First-principles data

half-Heusler ErNiSb (F-43m) (-0.75% biaxial strain in the (001) plane) was studied in r²SCAN (remark: doubtful), where its electronic DOS in a window of about ±0.2 eV centered on the Fermi energy equals 1.770 states/eV per atom.
Within PET-OMat-S (machine-learned potential), CaPt₂Cd (Fm-3m, cubic) (remark: without LO-TO splitting) is found to have an ω_max(Γ) of 222 1/cm.
Sb₂SSeI₂ (P2₁/m, monoclinic) (-0.8% uniaxial strain along [001]) was studied in PBE+D3(BJ), where its atomic volume equals 29.7 Å3/atom.
Within PBEsol, MgCdSSe (Pmm2, orthorhombic) (-1% biaxial strain in the (001) plane) is found to have an atomic volume of 25.1 Å3/atom.
Within PBE+U, Mn₄FeVO₈ (C2/m, monoclinic) is found to have an atomic volume of 12.0 Å3/atom.
Within PBEsol, ZrTiGe₂ (P2/m, monoclinic) is found to have a cell length a of 3.044 Å, a lattice constant b of 3.759 Å, a length of lattice vector c of 6.116 Å, a theoretical density of 6.910 g/cc, an avg. NN distance rNN of 2.652 Å and an angle between the a and c axes of the conventional cell of 102.4 deg.
A freestanding sheet of carbon (C) (+1.6% biaxial strain in its plane) was studied in r²SCAN (remark: doubtful), where its work function equals 4.41 eV.
Within HSE06@PBE, SnGe₃Si₁₂ (Cm, monoclinic) (+1.6% biaxial strain in the (100) plane) (remark: doubtful: the step to a band edge, which was taken from another method's bands, may not hold here) is found to have a calculated bandgap of 0.81 eV.
In₃GaSe₄ (P3m1, trigonal) was studied in PBE+D3(BJ), where its E_f equals -0.49 eV atom⁻¹.
indium monosulfide (InS) (I4/mcm, tetragonal) (-1.5% uniaxial strain along [110]) was studied in LDA, where its strain energy equals 0.687 meV/atom and its uniaxial stress σ (positive in tension) equals -0.599 GPa.
Within r²SCAN, IrMoO5 (Amm2) is found to have an E_f of -1.41 eV atom⁻¹.
Within HSE06, Li7Cu2N3 (R-3m) is found to have a calculated bandgap of 1.18 eV.
TiMoS₄ (P-6m2, hexagonal) (+3% biaxial strain in the (0001) plane, other dimensions held) was studied in r2SCAN+D3(BJ), where its avg. NN distance rNN equals 2.442 Å, its minimum first-shell distance around Ti equals 2.439 Å and its distance from Ti to its farthest first-shell neighbor equals 2.439 Å.
dicobalt germanide (Co₂Ge) (Pnma, orthorhombic) was studied in PBE, where its atomic volume equals 11.6 Å3/atom.
Within LDA, Sn₂ZrTiO₆ (Pmm2, orthorhombic) (+1% uniaxial strain along [001]) is found to have a me* of 0.34 m_0.
Within SevenNet-l3i5 (machine-learned potential), Au₂SbBi (P4/mmm, tetragonal) (remark: without LO-TO splitting) is found to have an ω_max(Γ) of 148 1/cm.